Computed values

HISS run on an O vacancy near the interface of Al2O3 on As-terminated GaAs(001), 2.2 Å into the amorphous Al2O3 from interface 1, the upper As-terminated (001) face of GaAs against Al2O3, total charge +1, reaction: H in the O vacancy → the vacancy + H on a nearby anion (remark: one path at one site in one model; an end point may not be fully relaxed; not checked against measurements) finished: reaction energy, ΔE = 1.76 eV
RPBE + harmonic transition-state theory on rescaled r²SCAN geometries and vibrations run on WSi2 (I4/mmm), S migration by the interstitial mechanism, in the slowest direction, along [001] (remark: not checked against measurements; most of the impurity would be trapped at vacancies, so a measured diffusivity would be lower) finished: log10 of the diffusion coefficient in m²/s at 100 °C = -31.4, log10 of the diffusion coefficient in m²/s at 400 °C = -19.7, log10 of the diffusion coefficient in m²/s at 800 °C = -14.2, Arrhenius activation energy Ea of diffusion at 400 °C = 1.95 eV, log₁₀ of the diffusivity prefactor in m²/s at 400 °C = -5.1
r2SCAN run on NiAl (nickel monoaluminide) (Pm-3m, No. 221), I_i, I replaces Al, displaced Al sits on a Ni site, displaced Ni goes off-lattice (lowest-energy site), 9 Ni/6 Al neighbours finished: minimum I-Ni distance = 2.58 Å, minimum I-Al distance = 2.89 Å, off-center displacement of I from the vacancy at the nearest ideal Al site = 0.07 Å, off-centre distance of I from the nearest Ni vacancy site = 2.4 Å
DD-PBE0 on HSE06 geometries run on beta-silicon nitride, Si_N-Ti_Si associate, charge +3, spin 1, on the N site with 3 Si at a mean 1.74 Å, about Cs symmetry, nucleus: Si with 4 N at 1.72 to 1.78 Å, 3.99 Å from the atom with the most spin, mean of 2 alike (remark: the isotropic part lacks core polarization) finished: isotropic part of the ²⁹Si hyperfine tensor = -4.97 MHz, ²⁹Si anisotropic hyperfine parameter b (with A∥ = a + 2b) = -0.48 MHz
transition-state theory on r²SCAN+rVV10 run on a single Ti adatom on Ti(0001) under 3% of biaxial compression (remark: not checked against measurements; the clean slab's structure differs between functionals; the prefactor is assumed, and may be tenfold off) finished: Γ_hop per path in the easiest direction at 25 °C = 7.2e+08 s⁻¹, Γ_hop per path in the easiest direction at 100 °C = 5.5e+09 s⁻¹, Γ_hop per path in the easiest direction at 250 °C = 6.2e+10 s⁻¹, Γ_hop per path in the easiest direction at 400 °C = 2.5e+11 s⁻¹
r2SCAN run on GaSb (gallium antimonide) (F-43m, No. 216), [111] compression with full transverse and shear relaxation (remark: past the first instability in r2SCAN) finished: volumetric strain (expansion positive) under 16% compressive strain = -7.9 %, volumetric strain (expansion positive) under 18% compressive strain = -8.9 %, volumetric strain (expansion positive) under 20% compressive strain = -9.4 %
r2SCAN run on amorphous oxide with a metal composition of In:Ga:Zn = 3:2:1, O atom (bonded to 1 In and 2 Ga at 1.89 to 2.08 Å), sample 6, generated by quenching, no defect introduced (remark: such values missed their lab check; a learned potential made the glass) finished: ¹⁷O NMR quadrupolar coupling parameter C_Q = 5.37 MHz, η (EFG) = 0.12
r²SCAN molecular dynamics run on (-111) facet of monoclinic HfO2, bare before replacement of O by 2 Cl at 3.1 nm⁻², recoil ejection of HfCl from the surface, outward-normal kick to the whole HfCl group incl. shared ligands, 4 Hf-O, 1 Hf-Cl and 1 Cl-Hf bonds to the surface, Hf 2.33 Å below the highest atom, 1.31 nm² cell, 0 K, one trajectory, 25.31 eV recoil, departing fragment = kicked atoms plus ligands that stayed on them, minus any that broke away finished: Δz_frag at t = 101.2 fs = 3.51 Å, Δz_frag at t = 127.43 fs = 4.03 Å, Δz_frag at t = 155.63 fs = 4.50 Å, Δz_frag at t = 195.96 fs = 5.03 Å, Δz_frag at t = 235.58 fs = 5.51 Å, Δz_frag at t = 284.21 fs = 6.01 Å
ωB97M-V//ωB97X-D3(BJ) run on the gas-phase ion-pair formation e⁻ + As(OH)(OiPr)2 → As(OH)(OiPr)⁻ + OiPr⁺ (rearranged) + e⁻ (remark: not checked against measurements) finished: thermochemical threshold at 0 K = 8.10 eV
r2SCAN run on amorphous Ga-Zn oxide (Ga:Zn = 5:1), O atom (bonded to 3 Ga; 2.80 Å from the defect) at an O vacancy holding two H (charge +2; as one H on metal and a hydroxyl; the missing O was bonded to 3 Ga; nearest metals Ga at 1.8 Å, Ga at 1.8 Å, Ga at 2.5 Å, Ga at 3.3 Å and Ga at 3.4 Å) (remark: not checked against measurements; a learned potential made the glass; without the cell's charged background, about 0.2 eV higher per unit of positive charge; with the core hole its sign may differ) finished: initial-state O 1s core-level binding energy shift relative to the O average in the defect-free film = 0.80 eV, defect-induced initial-state shift in the O 1s binding energy of the same atom = 0.28 eV
r2SCAN run on monoclinic zirconia, Nb_Zr-Y_Zr associate, charge 0, atom: O with 1 Nb at 1.89 Å, 1 Zr at 2.20 Å and 1 Y at 2.24 Å, 1.9 Å from the defect finished: ground-state q_Bader(O) = -1.22 e, change in O Bader charge relative to the perfect crystal = 0.08 e
ωB97X-D3(BJ) run on the gas-phase protolysis In(CH3)I2 + HI → InI3 + CH4 finished: length of the first reactant's indium–carbon bond undergoing reaction = 2.12 Å, Mayer bond order of the reacting In-C bond in the first reactant = 1.07, Hirshfeld charge of In in the first reactant = 0.49 e, length of the reacting H–I bond in the second reactant = 1.61 Å, Mayer bond order (MBO) of the reactive H–I bond in the second reactant = 0.99
r²SCAN+rVV10 + SOC run on Cr at the Mo site of a free-standing 2H-phase Janus MoSSe monolayer (remark: such values missed their lab check) finished: charge-state transition level (+1/0) referenced to the VBM = -0.29 eV, charge-state transition level (+1/0) under the CBM = 1.89 eV, charge-state transition energy E(+1/0) on the absolute vacuum scale = -6.11 eV, charge-state transition level (0/−1) referenced to the VBM = 1.47 eV, charge-state transition level (0/−1) under the CBM = 0.13 eV, charge-state transition energy E(0/-1) on the absolute vacuum scale = -4.35 eV
PBEsol run on low-cristobalite SiO2(101) (single-silanol coverage: 4.9 nm⁻²), band of the antisymmetric N-C stretch of CH3 bonded to N (mixed with the rock of CH3 bonded to N; the lower in wavenumber of 2 such; one mode per cell) at the reacting site after the step O-H* + HfCp(NMe2)3 → O-Hf(NMe2)3* + CpH, cell area 1.6 nm² (remark: not checked against measurements; the product may have lower forms; rough, from few k-points) finished: integrated IR absorption intensity per cell, summed over both in-plane polarisations = 12 km/mol
r2SCAN run on amorphous oxide with a metal composition of In:Ga:Zn = 2:1:3, O atom (bonded to 2 In and 2 Zn; 3.14 Å from the defect) at an O vacancy holding one H (charge +1; as H on metal; the missing O was bonded to 1 Ga and 3 Zn; nearest metals Zn at 1.8 Å, Zn at 2.0 Å, Zn at 2.3 Å, Ga at 2.9 Å and Zn at 3.4 Å) (remark: not checked against measurements; a learned potential made the glass; without the cell's charged background, about 0.2 eV higher per unit of positive charge; with the core hole its sign may differ) finished: initial-state O 1s core-level binding energy shift relative to the O average in the defect-free film = 0.17 eV, defect-induced initial-state shift in the O 1s binding energy of the same atom = 0.08 eV
HSE06 on r²SCAN geometries run on amorphous In-Ga oxide (In:Ga = 1:1), O atom (bonded to 1 In and 2 Ga; to 2 In and 2 Ga without the defect; 3.89 Å from the defect) at an O vacancy (charge +2; the missing O was bonded to 3 Ga; nearest metals Ga at 2.2 Å, Ga at 2.2 Å, Ga at 2.8 Å, Ga at 2.9 Å and Ga at 3.5 Å) (remark: such values missed their lab check; a learned potential made the glass) finished: ¹⁷O NMR quadrupolar coupling parameter C_Q = 3.93 MHz
r2SCAN run on vacant O site near the interface of SiO2 on the (001) surface of Si0.75Ge0.25 strained to Si, 5.7 Å into the amorphous SiO2 from interface 1, total charge 0, reaction: Si-Si + a free H atom → Si• + H-Si, or a bridge of H (remark: one path at one site in one model; the start is hardly a minimum; only H's modes are counted; not checked against measurements) finished: vibrational zero-point term in the forward activation barrier for ¹H = 0.003 eV, ZPE(TS) − ZPE(initial state), D isotope = 0.002 eV, ΔE_ZPE,rev (H) = -0.200 eV, ΔE_ZPE,rev (D) = -0.142 eV, reaction ZPE change, products minus reactants, with ¹H = 0.203 eV, ΔE_ZPE (reaction, D) = 0.144 eV
PBEsol run on single W adatom at a close-packed step on the Pd(100) surface (remark: the same calculation in r2SCAN+rVV10 missed its lab check on barriers; the adatom is metastable, as it's lower once it enters or rearranges the surface) finished: diffusion barrier for hopping along the lower step edge = 1.161 eV
ωB97M-V//ωB97X-D3(BJ) run on gaseous CoEt(CO)4, name: tetracarbonyl(ethyl)cobalt finished: Co 3d contribution to the orbital from which the electron is removed in vertical ionisation = 66 %, C 2p contribution to the orbital from which the electron is removed in vertical ionisation = 14 %, O 2p contribution to the orbital from which the electron is removed in vertical ionisation = 10 %, C 2s contribution to the orbital from which the electron is removed in vertical ionisation = 5 %, √⟨r²⟩ of the orbital emptied upon vertical ionization = 1.4 Å
HSE06 on r²SCAN geometries run on am-InGaZnO4, In atom (bonded to 4 O; 3.89 Å from the defect) at an O vacancy holding one H (charge -1; as H on metal; the missing O was bonded to 3 In and 1 Zn; nearest metals In at 1.7 Å, Zn at 1.7 Å, In at 2.1 Å, In at 2.5 Å and Ga at 3.6 Å) (remark: such values missed their lab check, which had only other elements; a learned potential made the glass; it may ionize in a larger cell; metals trap two of the electrons, and in HSE06 such forms are almost never as stable as charge +1) finished: ¹¹⁵In quadrupole coupling C_Q (eQV_zz/h) = 200 MHz
r²SCAN+rVV10 run on (110) surface of zinc blende (F-43m) GaN, with H2O at Δμ = -1.0 eV (relative to the free molecule, 0 K), most stable termination located (remark: this method missed its lab check) finished: Es = 0.61 J/m^2
HSE06-D3(BJ)//r²SCAN+rVV10 run on α-AlF3(01-12) at its fivefold-coordinated site, reaction Al(acnac)2* + F* → Al vacancy + AlF(acnac)2(g) (acnac = 4-iminopent-2-en-2-olate) at a top Al atom (originally bonded to 5 F), 1.92 nm² surface cell (remark: not checked against measurements; a state may be metastable) finished: E_des(etch product) = 4.81 eV
r²SCAN+rVV10 run on amorphous SnO2, reaction Sn-O + HBr → Sn-Br + H-O of one molecule with one Sn-O bond, at one 2.23 Å bond picked for a low transition state, with the attacked Sn bonded to 6 O, and the leaving O to 3 Sn at angles of 99° and 147° to the bond, before the molecule comes (remark: a learned potential made the glass) finished: Bader charge on the attacked Sn atom = 2.54 e, Bader charge on the leaving O atom = -1.29 e
HISS run on 4H-silicon carbide, Sc_Si-Sc_Si associate, on two quasi-cubic Si lattice sites, total spin moment 1 μB in the -1 charge state and 0 μB in the -2 charge state (remark: the pair isn't bound at some charges; this method missed its lab check) finished: charge-state transition level (−1/−2) referenced to the VBM = 1.23 eV, charge-state transition level (−1/−2) under the CBM = 2.46 eV
HSE06 on r²SCAN geometries run on amorphous indium zinc oxide with an atomic In:Zn ratio of 2:1, O atom (bonded to 3 In and 1 Zn at 1.93 to 2.39 Å), sample 5, generated by quenching, no defect introduced (remark: such values missed their lab check; a learned potential made the glass) finished: ¹⁷O NMR quadrupolar coupling parameter C_Q = 2.79 MHz
PBEsol + Kubo-Greenwood run on Ir (iridium) (Fm-3m, No. 225), randomly distributed substitutional Ag on Ir sites, concentration of 5.8 per 100 host sites, no thermal vibrations, isotropic average finished: residual electrical resistivity = 18.8 uOhm cm, ρ_res/c (c = defect concentration) = 3.3 μΩ cm per % of sites
BEEF-vdW on rescaled rev-vdW-DF2 geometries run on Pt_Ru in Ru(10-11) (site depth 2.3 Å) (remark: the same calculation in rev-vdW-DF2 missed its lab check on pure metals) finished: ΔE_sub (Pt from Pt(s), Ru to Ru(s)) = 0.33 eV, segregation energy relative to the equivalent site 4.4 Å below the surface (negative if this site is favored) = 0.30 eV
r2SCAN run on diamond-cubic Ge (Fd-3m), Si on Ge's site next to interstitial Li, at the measured lattice, charge +1, C2v symmetry, atom: the defect's Si, with 4 Ge and 1 Li as neighbours finished: maximum eigenvalue of the atom's 3×3 on-site Hessian block (all other atoms frozen) = 12.7 eV/Å², on-site force constant along the intermediate principal axis (all other atoms fixed) = 12.2 eV/Å², lowest eigenvalue of the single-atom Hessian (all other atoms frozen) = 10.8 eV/Å²
harmonic transition-state theory on optB88-vdW//rev-vdW-DF2 run on elementary step CH3CH(CH3)OH* → CH3CH(CH2)OH* + H* on EtCp-covered Rh(111) (1.9 EtCp nm⁻²), surface cell area 1.57 nm² (remark: the same calculation in rev-vdW-DF2 missed its lab check on clean surfaces' barriers; any barrier to entering the layer is left out; may be too fast, as any rise to the separated fragments isn't counted) finished: log10 of the probability of reaction per impinging gas molecule at 300 °C, provided the layer does not block it = -3.7
ωB97M-V//ωB97X-D3(BJ) run on gas-phase silyl group transfer between MoO2F2 and Si2Cl6 producing MoO2(SiCl3)F and SiCl3F finished: κ_Eckart (highest TS, 100 °C) = 1, κ_Eckart (highest TS, 200 °C) = 1, κ_Eckart (highest TS, 300 °C) = 1, κ_Eckart (highest TS, 400 °C) = 1
HSE06 on r²SCAN geometries run on amorphous In-Ga-Zn oxide (In:Ga:Zn = 3:1:1), O atom (bonded to 2 In and 1 Ga at 1.82 to 2.19 Å), defect-free, quenched sample 7 (remark: such values missed their lab check; a learned potential made the glass) finished: ¹⁷O NMR quadrupolar coupling parameter C_Q = 3.98 MHz
r2SCAN run on amorphous oxide with a metal composition of In:Ga:Zn = 1:2:1, Ga atom (bonded to 4 O; 3.22 Å from the defect) at an O vacancy (charge +2; the missing O was bonded to 1 In, 1 Ga and 1 Zn; nearest metals Zn at 2.4 Å, Ga at 2.8 Å, In at 2.9 Å, Ga at 3.1 Å and Ga at 3.2 Å) (remark: such values missed their lab check; a learned potential made the glass) finished: gallium-71 quadrupolar coupling C_Q = -13.9 MHz, η (EFG) = 0.85